Simulation summary

Compound	Symmetry	System	Theory	Remark	Formation energy E_f [eV]
Mg7Au2In	#139	neutral antisite Mg on the Au sublattice, relative to the pure elements, supercell of 50 atoms	hybrid DFT (HSE06)	doubtful: it includes the strain energy of another functional's geometry	2.38
HgZn2Te3	#8	neutral Zn vacancy, relative to the pure elements, supercell of 30 atoms	DFT (LDA)	doubtful	1.83